According to r2SCAN+rVV10, Cs2Rb5In2Br9 (Amm2) has a net magnetization of 0.0 μ_B/atom.

According to r2SCAN+rVV10, tetragonal Rb2TaBr6 (I4/mmm) has a net magnetization of 0.0 μ_B/atom.